When rhombohedral Cs2Y7CBr18 (R-3) is calculated with r2SCAN+rVV10, the formation enthalpy is -2.03 eV atom⁻¹.

We ran r2SCAN+U on Rb2NpZrO6 (Fm-3m) and found that its formation enthalpy is -2.97 eV atom⁻¹.

When orthorhombic Zr2Cr4Si5 (Ibam) is calculated with r²SCAN, the formation enthalpy is -0.48 eV atom⁻¹.

When tetragonal Rh2ZnGa (P4/mmm) is calculated with r²SCAN, the formation enthalpy is -0.66 eV atom⁻¹.